Q: What does HSE06@PBE give for the (100) face of matlockite-type BaFI (No. 129) (t_film = 4.6 Å)?
A: The electron affinity (EA) is 2.04 eV.